Simulation summary

Compound, Space group, Method, Heat of formation per weight by the RPA [kJ/g]
Li2CoFeAlS5, P1, derived from the RPA on formation and cohesion (on r2SCAN's orbitals), 3.144
Sc3S4, #12, derived from the RPA on formation and cohesion (on r2SCAN's orbitals), 5.562
LaYRhAl4Si2, #38, derived from the RPA on formation and cohesion (on r2SCAN's orbitals), 0.909